DFT results

At the HSE level, SiSn (Pnnm) shows a calculated direct band gap of 1.165 eV.
According to r²SCAN, AuKCl2 (C2/m) has a calculated direct band gap of 4.215 eV.